When a Ge self-interstitial (Ge_i) in orthorhombic SnGe3O8 in Immm (in the growth that favours it most) is calculated with r2SCAN with HSE06 band edges (remark: further charges may be stable), the formation energy with Fermi level at valence band top (charge +4) is -6.62 eV, the formation energy with Fermi level at valence band top (charge +3) is -3.83 eV and the formation energy with Fermi level at valence band top (charge +2) is -2.09 eV. When orthorhombic La2IrB10 in Pbam is calculated with r2SCAN, the quadrupole coupling size (Ir) is 111 MHz and the highest NQR line (Ir) is 58.3 MHz. When orthorhombic copper(I) tetrathiophosphate in Pmn2_1 is calculated with GW (G0W0 from r2SCAN), the theoretical least direct gap is 2.23 eV, the quasiparticle weight at valence top is 0.72, the quasiparticle weight at conduction bottom is 0.77, the theoretical band gap with spin-orbit coupling is 2.20 eV and the theoretical least direct gap with spin-orbit coupling is 2.22 eV. We ran r2SCAN+rVV10 on C10H8Hg2N6S4 in C2/c and found that its field gradient Vzz (Hg) is -42.5 ×10²¹ V/m², its field gradient's asymmetry (Hg) is 0.33, its quadrupole coupling size (Hg) is 398 MHz and its highest NQR line (Hg) is 202 MHz. When cubic Cs2BiF6 in Fm-3m is calculated with r2SCAN, the volume is 23 Å³/atom. When monoclinic KOsONCl5 in P2_1/m is calculated with r2SCAN+rVV10, the quadrupole coupling size (Os) is 573 MHz and the highest NQR line (Os) is 287 MHz. When tetragonal Mg3FePt4 in P4/mmm is calculated with r2SCAN, the field gradient Vzz (Fe) is 0.34 ×10²¹ V/m². When monoclinic Cu2SiS3 in Cc is calculated with r2SCAN (remark: signs depend on the cell's orientation), the Pockels coefficient (r33) is -0.57 pm/V. We ran r2SCAN with HSE06 band edges on Al on the Hf site (Al_Hf) in monoclinic Ba2Hf3O8 in C2/m (site 4h at 0 0.26 0.5, in the growth that favours it most) and found that its formation energy with Fermi level in mid gap is 0.01 eV. We ran r2SCAN+SOC on FeCo4 in I4/mmm and found that its magnetic anisotropy constant is -0.17 MJ/m³ and its magnetic anisotropy energy is -0.012 meV per magnetic atom. When orthorhombic La2PtAu in Amm2 is calculated with r2SCAN, the field gradient Vzz (Pt) is 16.1 ×10²¹ V/m², the field gradient's asymmetry (Pt) is 0.38, the field gradient Vzz (Au) is 17.3 ×10²¹ V/m², the field gradient's asymmetry (Au) is 0.28, the quadrupole coupling size (Au) is 229 MHz and the highest NQR line (Au) is 116 MHz. We ran r2SCAN+U on a random alloy of Zn0.75Ni0.25TiO3 in R-3 and found that its mixing energy is 0.6 meV/atom, its interaction parameter is 0.017 eV per shared site and its net spin moment is 0.00 μB/atom. When interstitial K in bixbyite In2O3 in Ia-3 is calculated with r2SCAN with HSE06 band edges, the transition level above valence band (+1/0) is 2.57 eV and the transition level below conduction band (+1/0) is 0.03 eV. We ran r2SCAN on Zr6RhPt in R-3 and found that its field gradient Vzz (Pt) is -2.53 ×10²¹ V/m² and its field gradient's asymmetry (Pt) is 0.00. When Sb(0001) on BaF2(111) (fluorite structure) is calculated with r2SCAN+rVV10, the spacing is 2.91 Å. When orthorhombic Y2Fe3Ir2B4 in Fmmm is calculated with r2SCAN+SOC, the orbital moments (spins along c, Y) is -0.010 μB and the orbital moments (spins along b, Y) is -0.008 μB. When MnPS3 in P21/c is calculated with r2SCAN+SOC, the orbital moments (spins along b, Mn) is 0.006 μB and the orbital moments (spins along [1 0 −0.26], Mn) is 0.005 μB. When an interstitial H atom (H_i) in gamma-manganese tetraphosphide is calculated with r2SCAN with HSE06 band edges, the unpaired electrons (charge -1) is 2. When orthorhombic Rb2HgSe2 in Ibam is calculated with r2SCAN+rVV10, the field gradient Vzz (Hg) is -4.12 ×10²¹ V/m² and the field gradient's asymmetry (Hg) is 0.69. When ScCoIr2B in P4/mmm is calculated with r2SCAN+SOC, the magnetic anisotropy constant is 0.48 MJ/m³, the magnetic anisotropy energy is 0.20 meV per magnetic atom, the magnetic anisotropy field is 4.5 T, the magnetic hardness parameter is 2.89 and the bound on the energy product is 14 kJ/m³. We ran r2SCAN+rVV10 with HSE06 band edges on a Bi2Te2Se/WS2 heterobilayer (remark: this method failed a lab check: barrier for holes) and found that its hole barrier from the lower sheet into the upper is -0.242 eV. We ran HSE06 on the vacancy-H pair (V_Al–H_i) in rhombohedral perovskite lanthanum aluminium oxide (remark: the host may rearrange around v_Al–H_i(0); a level of v_Al–H_i may be missing) and found that its metastable transition level above valence band (0/-1) is 1.16 eV and its metastable transition level below conduction band (0/-1) is 4.31 eV. We ran r2SCAN on tetragonal Ti2PtGa in P4/mmm and found that its field gradient Vzz (Pt) is -25.1 ×10²¹ V/m² and its field gradient's asymmetry (Pt) is 0.00. We ran r2SCAN with HSE06 band edges on a N self-interstitial (N_i) in orthorhombic InAlN2 in Pmc2_1 (remark: further charges may be stable) and found that its unpaired electrons (charge +3) is 0.00. We ran r2SCAN+rVV10 shifted to the HSE06 gap on orthorhombic Ca3PbPo4 in Pmmm and found that its direct absorption at 589 nm is 14 per μm. When monoclinic Rh2Pt5 in C2/m is calculated with r2SCAN, the field gradient's asymmetry (Rh) is 0.70. When rhombohedral Nb7Ir6 in R-3m is calculated with r2SCAN, the field gradient Vzz (Ir) is -17.7 ×10²¹ V/m², the field gradient's asymmetry (Ir) is 0.53, the quadrupole coupling size (Ir) is 348 MHz and the highest NQR line (Ir) is 182 MHz. We ran r2SCAN on orthorhombic Sr2NiPtAl4 in Amm2 and found that its field gradient Vzz (Pt) is 22.3 ×10²¹ V/m² and its field gradient's asymmetry (Pt) is 0.04. We ran r2SCAN+rVV10 on I41md TaAs(001) on Fm-3m Ag(111) (remark: the work of separation and contact potential missed their lab checks) and found that its work of separation is 1.24 J/m² and its contact potential is -0.12 eV. We ran r2SCAN on monoclinic NiPt8Au2 in C2/m and found that its field gradient Vzz (Au) is -2.39 ×10²¹ V/m² and its field gradient's asymmetry (Au) is 0.71. When the 197Au Mössbauer spectrum of tetragonal Hf2Pt3Au in P4mm is calculated with r2SCAN, the quadrupole splitting (Au) is -1.97 mm/s, the field gradient Vzz (Au) is -18.6 ×10²¹ V/m² and the field gradient's asymmetry (Au) is 0.00. When tetragonal Hf5VFe4 in P4/mmm is calculated with r2SCAN+SOC, the orbital moments (spins along [110], V) is -0.102 μB.